Computed values

substitutional chlorine impurity (Cl_O) in an amorphous oxide of In and Ga in the atomic ratio 1:1, O site with Ga–O = 1.83 Å and In–O = 2.09, 2.10 Å before defect formation; HISS (remark: a learned potential made the glass; not checked against measurements; one site in one model; includes a lasting rearrangement of the glass); reaction energy of filling the O vacancy (negative if favourable) (from ½Cl2, charge 0 when empty and +1 when filled, Fermi level at the conduction band minimum) -2.57 eV; reaction energy of filling the O vacancy (negative if favourable) (from ½Cl2, charge +2 when empty and +1 when filled, Fermi level at the conduction band minimum) -2.62 eV
a-GaZnO (Ga:Zn = 1:5), O atom (bonded to 4 Zn; 3.10 Å from the defect) at an O vacancy holding two H (charge 0; as two H on metals; the missing O was bonded to 2 Ga and 1 Zn; nearest metals Ga at 1.8 Å, Zn at 2.0 Å, Ga at 2.8 Å, Zn at 3.2 Å and Zn at 3.3 Å); HSE06 on r²SCAN geometries (remark: such values missed their lab check; a learned potential made the glass; includes a lasting rearrangement of the glass; the sign means little, as η is near 1); quadrupole coupling C_Q of ¹⁷O -2.89 MHz
Ge-Ge bond oxidation of GeH(GeH₃)(SiH₃)-GeH₃ (SiGe cluster model) by peracetic acid in aqueous solution, single-step oxidation in 1 M etchant, 3 extra water molecules treated explicitly; ωB97M-V/SMD//B3LYP-D4 (remark: this method missed its lab check; B3LYP-D4 and ωB97M-V disagree, so the saddle may be misplaced; probably too high, as this functional overestimates saddles with a long O-O bond; ωB97M-V's barriers for Ge and SiGe are far above those from measured etch rates); log10 of the Eyring rate per bond in s⁻¹ (25 °C, 1 mol/L of etchant) -13.6; log10 of the second-order Eyring rate constant per bond in L mol⁻¹ s⁻¹ (25 °C, dilute limit) -13.6
bare TiO₂ anatase (101) surface, surface Ti atom (bonded to 5 O, and to F of the adsorbate; 0.8 Å below the adsorbate-free surface's top heavy atom) beside intact adsorbed hexafluoroacetylacetone (enol), coverage 0.86 × 10¹⁴ cm⁻²; r²SCAN+rVV10 (remark: at best metastable, as a reacted form is lower); shortest bond length Ti-O 1.79 Å; longest bond length Ti-O 2.07 Å; bond length Ti-F (to the adsorbate) 2.49 Å